DFT results

crystal & symmetry & theory & electron band mass [mₑ] \\
\hline
ScCuTe$_{2}$ & R3m & MVS & 1.96 \\